First-principles data

wurtz-stannite Ag$_{2}$CdGeS$_{4}$, pair: Ag Cd / a learned potential, in random cells that it relaxed and DFT didn't / MLFF-predicted energy of ordering for MLFF-relaxed structures not relaxed in DFT 16 meV/atom
HfTaN (P4/nmm), pair: Hf Ta / a learned potential, in random cells that it relaxed and DFT didn't / MLFF-predicted energy of ordering for MLFF-relaxed structures not relaxed in DFT 289 meV/atom